Crystal; System; Functional; Remark; Result
amorphous Ga-Zn oxide (Ga:Zn = 1:5); O atom (bonded to 4 Zn at 1.92 to 2.08 Å), defect-free, quenched sample 5; LAK on r2SCAN geometries; "such values missed their lab check; a learned potential made the glass"; C_Q (e²qQ/h) of ¹⁷O 2.07 MHz
amorphous 3:2:1 indium-gallium-zinc oxide; "O atom (bonded to 2 In and 1 Ga; to 3 In and 1 Ga without the defect; 3.43 Å from the defect) at an O vacancy holding two H (charge +2; as one H on metal and a hydroxyl; the missing O was bonded to 2 In, 1 Ga and 1 Zn; nearest metals Zn at 1.8 Å, Ga at 1.9 Å, In at 2.8 Å, In at 2.8 Å and In at 3.2 Å)"; HSE06 on r2SCAN geometries; "such values missed their lab check; a learned potential made the glass"; C_Q (e²qQ/h) of ¹⁷O 2.85 MHz
amorphous ternary oxide containing indium and zinc in a mole ratio of 5 to 1; "O atom (neighbours Zn at 2.12 Å (which has 5 O), In at 2.13 Å (5 O), In at 2.14 Å (5 O), In at 2.21 Å (5 O); 2.67 Å from the defect) at interstitial H (charge -1; as H on metal; nearest metals In at 1.9 Å, In at 1.9 Å, In at 3.2 Å, In at 3.2 Å and In at 3.5 Å)"; HSE06 on r2SCAN geometries; "such values missed their lab check; a learned potential made the glass; usually not the lowest form at this charge; includes a lasting rearrangement of the glass"; "C_Q (e²qQ/h) of ¹⁷O 3.00 MHz; quadrupolar asymmetry 0.49"
amorphous ternary oxide containing gallium and zinc in a mole ratio of 1 to 2; "O atom (bonded to 2 Ga and 1 Zn; 3.58 Å from the defect) at an O vacancy holding one H (charge +1; as H on metal; the missing O was bonded to 1 Ga and 2 Zn; nearest metals Ga at 1.7 Å, Zn at 1.9 Å, Zn at 3.3 Å, Zn at 3.3 Å and Ga at 3.3 Å)"; HSE06 on r2SCAN geometries; "such values missed their lab check; a learned potential made the glass"; C_Q (e²qQ/h) of ¹⁷O 5.02 MHz
amorphous ternary oxide containing indium and gallium in a mole ratio of 1 to 1; "O atom (bonded to 2 In and 1 Ga; 3.37 Å from the defect) at interstitial H (charge +1; as a hydroxyl; nearest metals Ga at 2.4 Å, Ga at 2.4 Å, In at 2.8 Å, In at 2.9 Å and Ga at 3.0 Å)"; r2SCAN; "such values missed their lab check; a learned potential made the glass; includes a lasting rearrangement of the glass"; "C_Q (e²qQ/h) of ¹⁷O 4.25 MHz; quadrupolar asymmetry 0.08"
amorphous Ga-Zn oxide (Ga:Zn = 2:1); "O atom (bonded to 2 Ga and 1 Zn; 2.85 Å from the defect) at interstitial H (charge -1; as a hydroxyl; nearest metals Ga at 2.5 Å, Zn at 2.5 Å, Zn at 2.5 Å, Ga at 3.0 Å and Ga at 3.0 Å)"; LAK on r2SCAN geometries; "such values missed their lab check; a learned potential made the glass; metals trap two of the electrons; includes a lasting rearrangement of the glass"; C_Q (e²qQ/h) of ¹⁷O 4.63 MHz
amorphous ternary oxide containing indium and gallium in a mole ratio of 2 to 1; O atom (bonded to 3 In and 1 Ga at 1.88 to 2.28 Å), defect-free quenched configuration #4; LAK on r2SCAN geometries; "such values missed their lab check; a learned potential made the glass"; C_Q (e²qQ/h) of ¹⁷O -2.68 MHz
amorphous ternary oxide containing indium and gallium in a mole ratio of 3 to 1; O atom (bonded to 3 In and 1 Ga at 2.04 to 2.29 Å), defect-free quenched configuration #7; r2SCAN with semicore states; "such values missed their lab check; a learned potential made the glass"; C_Q (e²qQ/h) of ¹⁷O 3.61 MHz